Computed values

Task: estimate the r2SCAN+rVV10 with PBEsol's Born charges and ε∞ result for a perovskite (SrTiO3)_4 cell with 1 O missing and Sc occupying 2 of the Ti positions (most stable configuration found, fully relaxed cell, monoclinic Cm, pseudocubic a ≤ b ≤ c, monodomain, constant strain, T = 0 K) (remark: this method missed its lab check; omits the quantum motion that keeps real SrTiO3 non-polar).
Answer: dielectric constant along c between fields of ±1 MV/cm 28.7, change in c-axis polarization on applying 1 MV/cm along c with the stiffer polarity 2.44 μC/cm², electrostatic energy density stored under a c-axis field of 1 MV/cm in the stiffer sense 1.22 J/cm³, field-induced polarization at 1 MV/cm along c (softer field polarity) 2.46 μC/cm² and dielectric energy storage density at 1 MV/cm along the more polarizable of the +c and −c directions 1.23 J/cm³

Q: What does r2SCAN+rVV10 give for the reaction Hf-O + H2O → Hf-OH + H-O of one molecule with one Hf-O bond in glassy HfO2 (reactant state with the molecule at one representative scissile bond (2.48 Å), target Hf centre bound to 7 O, leaving-group O bound to 3 Hf at 96° and 138° to the scissile bond) (remark: a learned potential made the glass; other bonds change too)?
A: The interatomic distance from the attacked Hf center to the leaving-group O is 3.10 Å, the distance from the molecule-derived O to the attacked Hf site is 2.78 Å, the distance of the transferred hydrogen atom from the molecule's oxygen atom is 1.02 Å and the O(leaving)–H(transferred) distance is 1.65 Å.

Task: estimate the r2SCAN ΔSCF on r2SCAN+rVV10 geometries result for an F atom (bonded to C of the surface; accepting an H bond from O) of reacted F2 (split into F (on Si) and CH3F (with CH3 from the slab, with no bond to the surface)) on α-cristobalite SiO2(101) with 2.4 OSiMe3 and 2.4 OH per nm² (coverage 0.61 per nm²) (remark: its lab check passed, but had no case like this; one of several forms of this termination; other products may be lower).
Answer: F 1s XPS peak position on a binding-energy scale zeroed at the adsorbate-free surface's vacuum level and calibrated with one measured line 691.67 eV

Q: What does HSE06 on r2SCAN geometries give for an O atom (bonded to 4 In; 3.02 Å from the defect) at interstitial H (charge -1; as a hydroxyl; nearest metals In at 2.4 Å, In at 2.5 Å, In at 2.5 Å, In at 2.6 Å and In at 3.1 Å) in amorphous In-Ga-Zn oxide (In:Ga:Zn = 10:1:1) (remark: such values missed their lab check; a learned potential made the glass; it may ionize in a larger cell; metals trap two of the electrons, and in HSE06 such forms are almost never as stable as charge +1; includes a lasting rearrangement of the glass)?
A: The ¹⁷O quadrupole coupling constant (C_Q) is -1.84 MHz.